Computed values

Compound; Space group; Theory; Result
La1 Ni2 Pt1; R-3m; DFT-r2SCAN; "mean La Bader volume 19.5 Å3; mean Ni Bader volume 13.7 Å3; mean Pt Bader volume 19.6 Å3"
Ga7 In1 Sr2; P-4m2; DFT-r2SCAN; "mean Sr Bader volume 19.8 Å3; mean In Bader volume 24.8 Å3; mean Ga Bader volume 22.1 Å3"
Hf5Al3; P63/mcm; DFT-r2SCAN; "mean Hf Bader volume 18.6 Å3; mean Al Bader volume 22.7 Å3"
Ba1 O1 Sr1 Te1; Cmcm; r²SCAN+rVV10; "mean Ba Bader volume 29.7 Å3; mean Sr Bader volume 19.1 Å3; mean O Bader volume 19.6 Å3; mean Te Bader volume 53.1 Å3"